Computed values

HgZnSe2 (Cm) (at 4 GPa) was studied in Stillinger-Weber (force field), where its volume equals 23.8 Å³/atom.

Within SevenNet-0 (machine-learned potential), intermetallic NbNi4Ga (C2/m) ((010) biaxial strain, ε = -2%) is found to have a volume of 12.3 Å³/atom.